Within RPBE//rev-vdW-DF2, the dissociation of adsorbed SiCl2N(CH3)2 into adsorbed N(CH3)2 and SiCl2 on Si-terminated C49 TiSi2(021) (lattice parameters a < c < b) (remark: the barrier may be too low, as DFT didn't follow the whole path) is found to have an Ea from the adsorbed reactant of 0.33 eV.
Within optB88-vdW//rev-vdW-DF2, N2H4* dissociation to NH2NH* and H* on the PhEt-covered Mo(110) surface (1.7 PhEt/nm²) (1.75 nm² cell, PhEt: ethylbenzene) (remark: the same calculation in rev-vdW-DF2 missed its lab check on clean surfaces' barriers; the search may have missed a lower arrangement of the layer) is found to have an Ea from the adsorbed reactant of 0.48 eV and an activation barrier for the back reaction starting from separately adsorbed products of 1.90 eV.
Within r2SCAN+rVV10//rev-vdW-DF2, the PF(a) → F(a) + P(a) dissociation step on the Ir(111) facet (remark: the same calculation in rev-vdW-DF2 missed its lab check) is found to have an Ea from the adsorbed reactant of 1.18 eV.
CHCC(a) → CH(a) + C2(a), CoSi(100), Co/Si termination was studied in optB88-vdW//rev-vdW-DF2 (remark: the same calculation in rev-vdW-DF2 missed its lab check), where its Ea from the adsorbed reactant equals 1.65 eV.
Within RPBE//rev-vdW-DF2, the reaction Ru(CH2CHCHCH2)(PhEt)* → Ru(CH2CHCHCH2)* + PhEt* on Ru(10-15) (PhEt: ethylbenzene) (remark: the path may rise further; only an estimate, as no saddle converged) is found to have an Ea from the adsorbed reactant of 0.13 eV and a TS energy vs. gas-phase reactant of -1.62 eV.
Within r2SCAN+rVV10//rev-vdW-DF2, the reaction Rh(chd)* → Rh(cyclo[CH2CHCHCHCHCH])* + H* on Rh(111) (chd: 1,3-cyclohexadiene) (remark: the same calculation in rev-vdW-DF2 missed its lab check; the slab's lower magnetic state isn't used) is found to have an Ea from the adsorbed reactant of 0.51 eV.
Within RPBE//rev-vdW-DF2, CH3CCH* dissociation to CH2CCH* + H* on the IrAl(110) surface exposing both Al and Ir is found to have an Ea from the adsorbed reactant of 1.22 eV and a TS energy vs. gas-phase reactant of -0.60 eV.
Within RPBE//rev-vdW-DF2, CH2OH(a) → CH2(a) + OH(a), NiAl(110), Al/Ni termination is found to have an Ea from the adsorbed reactant of 0.53 eV.
Within RPBE//rev-vdW-DF2, SiClOC(CH3)(CHC(CH3)(O))_ad → acac_ad + SiCl_ad on CoSi2(111) (Si termination) (acac: acetylacetonate) is found to have an Ea from the adsorbed reactant of 1.01 eV.
the elementary step CH3CH(O)CH2NCH2* → CH3CH(O)CH2NCH* + H* on the Ni-terminated (100) surface of δ-Ni2Si (axes b < a < c) was studied in RPBE//rev-vdW-DF2, where its Ea from the adsorbed reactant equals 0.67 eV.
the reaction Ta(NH3)F3* → Ta(NH2)(HF)F2* on N-terminated ε-TaN(10-11) was studied in r2SCAN+rVV10//rev-vdW-DF2 (remark: the same calculation in rev-vdW-DF2 missed its lab check; the saddle has no imaginary mode on a rigid slab; a lower path, on which other bonds change too, may exist), where its Ea from the adsorbed reactant equals 2.15 eV.
Within optB88-vdW//rev-vdW-DF2, cleavage of hydrogen from surface-bound (CH3)3CN, with CH3C(CH2)(CH3)N and H both staying adsorbed, on tetragonal WSi2(112) terminated by silicon (remark: the same calculation in rev-vdW-DF2 missed its lab check) is found to have an Ea from the adsorbed reactant of 1.67 eV.
Within r2SCAN+rVV10//rev-vdW-DF2, the reaction TiNCl* → TiCl* + N* on N/Ti-terminated TiN(100) (remark: the same calculation in rev-vdW-DF2 missed its lab check) is found to have an Ea from the adsorbed reactant of 3.65 eV.
N(CH3)2 ligand loss from Al(N(CH3)2)Cl* to give AlCl* and N(CH3)2* on the Al-terminated (110) surface of Al3Ti was studied in r2SCAN+rVV10//rev-vdW-DF2 (remark: the same calculation in rev-vdW-DF2 missed its lab check), where its Ea from the adsorbed reactant equals 1.05 eV.
MoF6* dissociation to MoF5* + F* over F-precovered (9.7 nm⁻²), Si-terminated tetragonal MoSi2(112) (1.24 nm² cell) was studied in rev-vdW-DF2 (remark: this method missed its lab check on clean surfaces' barriers; the surface itself rearranges; the layer rearranges into a higher form than its reference, and a lower one may exist; an adsorbed state may be short-lived; the barrier may be too high, as the path starts above the reactants' lowest state; may include a further rebuilding of the surface), where its Ea from the adsorbed reactant equals 0.36 eV.
the reaction MoON* → MoO* + N* on Mo/N-terminated β-Mo2N(001) was studied in optB88-vdW//rev-vdW-DF2 (remark: the same calculation in rev-vdW-DF2 missed its lab check), where its Ea from the adsorbed reactant equals 1.11 eV.